First-principles data

Q: What does scalar-relativistic r2SCAN give for a two-atom system of uncharged Ti and Sn in free space (most stable electronic state found)?
A: The energy gap between the two lowest electronic configurations found at 0.35 Å is 0.71 eV, the energy gap between the two lowest electronic configurations found at 0.4 Å is 0.07 eV, the energy gap between the two lowest electronic configurations found at 0.45 Å is 0.32 eV, the energy gap between the two lowest electronic configurations found at 0.5 Å is 0.02 eV, the energy gap between the two lowest electronic configurations found at 0.8 Å is 0.10 eV and the energy gap between the two lowest electronic configurations found at 0.9 Å is 0.63 eV.

Q: What does r2SCAN+rVV10 give for wurtzite Al₀.₆₇Sc₀.₃₃N with hafnium substituted on 12.5% of cation sites and a compensating cation-vacancy concentration of 4.17% of cation sites (zero external stress, random alloy modelled by one Al₂₄Sc₁₆Hf₆N₄₈ SQS, no domain walls) (remark: this method missed its lab check; functionals disagree widely)?
A: The piezoelectric modulus d33 is 44.5 pm/V and the d33,f of a substrate-clamped film along the c axis is 20.24 pm/V.